First-principles data

TiMnTe4 (space group P-3m1), +1.5% shear strain between [11-20] and [0001]; HSE03; magnetic moment per atom 0.55 μ_B/atom